Computed values

Crystal  Space group  Case  Method  Calculated bandgap energy [eV]
Sn3TaS2Se6  P3m1  P = 1.5 GPa  HSE06+D3(BJ)  0.00
GeBiTe3  R-3  -  B1WC  0.76
InAlAsSb  Pmc21  -  r2SCANh  1.10
Al2SeSCl2  Pm  -2.4% uniaxial strain along [010]  HSE06+D3  4.60
KIBr6  P-1  -  LAK  2.21
C7H5NO5  P-1  ε_biax = +1.6% in the (100) plane  HSE06+D3  3.61
BAlN2  Pca21  ε_biax = +3% in the (001) plane  HSE06@PBE  5.49
Ni2PdCoSi4  Pm  ε_biax = +3% in the (001) plane  PBEsol  0.00